Within transition-state theory with Eckart tunneling on CCSD(T)//ωB97X-D3(BJ), the vapor-phase conversion of Pt(CH3)2(CO)2 into PtH(CH3)2(OH)(CO)2 via H2O oxidative addition (remark: the same calculation in ωB97M-V missed its lab check on rates; may be far slower at low pressure; its basis overbinds saddles with such heavy atoms, so the barrier is probably too low) is found to have a log10 k_HPL at 100 °C (k in cm³/molecule/s) of -52.5, a log10 k_HPL at 200 °C (k in cm³/molecule/s) of -44.4, a log10 k_HPL at 300 °C (k in cm³/molecule/s) of -39.0 and a log10 k_HPL at 400 °C (k in cm³/molecule/s) of -35.1.
Within transition-state theory with Eckart tunneling on ωB97M-V//ωB97X-D3(BJ), the gas-phase ligand exchange PtF6 + In(CH3)3 → Pt(CH3)F5 + In(CH3)2F (remark: not checked against measurements; in ωB97M-V at 300 °C it's limited by collisions, so only an upper bound; one step's saddle wasn't found in DFT; overstated, as the saddle lies below the reactants; the pair may be trapped as a complex; strong spin-orbit coupling is left out) is found to have a log10 k_HPL at 100 °C (k in cm³/molecule/s) of -9.7, a log10 k_HPL at 200 °C (k in cm³/molecule/s) of -9.6, a log10 k_HPL at 300 °C (k in cm³/molecule/s) of -9.6 and a log10 k_HPL at 400 °C (k in cm³/molecule/s) of -9.5.
the gas-phase ligand exchange NbH3Cp2 + AlCl3 → NbH3CpCl + AlCpCl2 was studied in transition-state theory with Eckart tunneling on PBE0-D3(BJ)//ωB97X-D3(BJ) (remark: not checked against measurements; the pair may be trapped as a complex), where its log10 k_HPL at 100 °C (k in cm³/molecule/s) equals -25.3, its log10 k_HPL at 200 °C (k in cm³/molecule/s) equals -22.4, its log10 k_HPL at 300 °C (k in cm³/molecule/s) equals -21.1 and its log10 k_HPL at 400 °C (k in cm³/molecule/s) equals -20.1.
Within transition-state theory with Eckart tunneling on PW6B95-D3(BJ)//ωB97X-D3(BJ), the gas-phase protolysis B(CH3)3 + HI → BI(CH3)2 + CH4 (remark: the same calculation in ωB97M-V missed its lab check on rates) is found to have a log10 k_HPL at 100 °C (k in cm³/molecule/s) of -22.9, a log10 k_HPL at 200 °C (k in cm³/molecule/s) of -20.9, a log10 k_HPL at 300 °C (k in cm³/molecule/s) of -19.5 and a log10 k_HPL at 400 °C (k in cm³/molecule/s) of -18.5.
Within transition-state theory with Eckart tunneling on PBE0-D3(BJ)//ωB97X-D3(BJ), the gas-phase abstraction reaction of H atoms with Sn(CH3)4 to give Sn(CH2)(CH3)3 and H2 is found to have a log10 k_HPL at 100 °C (k in cm³/molecule/s) of -13.6, a log10 k_HPL at 200 °C (k in cm³/molecule/s) of -12.9, a log10 k_HPL at 300 °C (k in cm³/molecule/s) of -12.3 and a log10 k_HPL at 400 °C (k in cm³/molecule/s) of -11.9.
the insertion channel of the gas-phase SiF2 + CrO2Cl2 reaction leading to CrO2(SiClF2)Cl was studied in transition-state theory with Eckart tunneling on PW6B95-D3(BJ)//ωB97X-D3(BJ) (remark: the same calculation in ωB97M-V missed its lab check on rates; may be far slower at low pressure), where its log10 k_HPL at 100 °C (k in cm³/molecule/s) equals -15.6, its log10 k_HPL at 200 °C (k in cm³/molecule/s) equals -15.3, its log10 k_HPL at 300 °C (k in cm³/molecule/s) equals -15.1 and its log10 k_HPL at 400 °C (k in cm³/molecule/s) equals -14.9.
the gas-phase formation of Sn(CH3)3I and CH4 from Sn(CH3)4 and HI by protonolysis was studied in transition-state theory with Eckart tunneling on PBE0-D3(BJ)//ωB97X-D3(BJ) (remark: the same calculation in ωB97M-V missed its lab check on rates), where its log10 k_HPL at 100 °C (k in cm³/molecule/s) equals -21.5, its log10 k_HPL at 200 °C (k in cm³/molecule/s) equals -19.7, its log10 k_HPL at 300 °C (k in cm³/molecule/s) equals -18.5 and its log10 k_HPL at 400 °C (k in cm³/molecule/s) equals -17.6.
the gas-phase ligand exchange BBr3 + Al(CH3)2Cl → BBr2Cl + Al(CH3)2Br was studied in transition-state theory with Eckart tunneling on ωB97M-V//ωB97X-D3(BJ) (remark: not checked against measurements; overstated, as the saddle lies below the reactants), where its log10 k_HPL at 100 °C (k in cm³/molecule/s) equals -12.5, its log10 k_HPL at 200 °C (k in cm³/molecule/s) equals -13.0, its log10 k_HPL at 300 °C (k in cm³/molecule/s) equals -13.4 and its log10 k_HPL at 400 °C (k in cm³/molecule/s) equals -13.6.
Within transition-state theory with Eckart tunneling on PBE0-D3(BJ)//ωB97X-D3(BJ), the gas-phase protolysis GeCl4 + H2O2 → GeCl3OOH + HCl (remark: the same calculation in ωB97M-V missed its lab check on rates) is found to have a log10 k_HPL at 100 °C (k in cm³/molecule/s) of -26.2, a log10 k_HPL at 200 °C (k in cm³/molecule/s) of -23.5, a log10 k_HPL at 300 °C (k in cm³/molecule/s) of -21.8 and a log10 k_HPL at 400 °C (k in cm³/molecule/s) of -20.5.
the vapor-phase ligand metathesis of In(CH3)3 with TiCl4 giving In(CH3)2Cl and Ti(CH3)Cl3 was studied in transition-state theory with Eckart tunneling on PBE0-D3(BJ)//ωB97X-D3(BJ) (remark: not checked against measurements; part of the path wasn't followed, so the barrier may be higher; overstated, as the saddle lies below the reactants), where its log10 k_HPL at 100 °C (k in cm³/molecule/s) equals -16.1, its log10 k_HPL at 200 °C (k in cm³/molecule/s) equals -16.0, its log10 k_HPL at 300 °C (k in cm³/molecule/s) equals -15.8 and its log10 k_HPL at 400 °C (k in cm³/molecule/s) equals -15.7.
Within transition-state theory with Eckart tunneling on ωB97M-V//ωB97X-D3(BJ), the insertion channel of the gas-phase GeH2 + AlF3 reaction leading to Al(GeH2F)F2 (remark: this method missed its lab check on rates; overstated, as the saddle lies below the reactants; may be far slower at low pressure) is found to have a log10 k_HPL at 100 °C (k in cm³/molecule/s) of -9.5, a log10 k_HPL at 200 °C (k in cm³/molecule/s) of -9.5, a log10 k_HPL at 300 °C (k in cm³/molecule/s) of -9.8 and a log10 k_HPL at 400 °C (k in cm³/molecule/s) of -10.2.
Within transition-state theory with Eckart tunneling on PBE0-D3(BJ)//ωB97X-D3(BJ), the gas-phase formation of CrO2ClI and HCl from CrO2Cl2 and HI by protonolysis (remark: the same calculation in ωB97M-V missed its lab check on rates) is found to have a log10 k_HPL at 100 °C (k in cm³/molecule/s) of -22.6, a log10 k_HPL at 200 °C (k in cm³/molecule/s) of -20.6, a log10 k_HPL at 300 °C (k in cm³/molecule/s) of -19.2 and a log10 k_HPL at 400 °C (k in cm³/molecule/s) of -18.3.